Computed values

PtPd5GeSi2 (space group Amm2, No. 38)
functional: DFT-r2SCAN
electronic density of states near the Fermi level (within about 0.2 eV): 0.198 states/eV per atom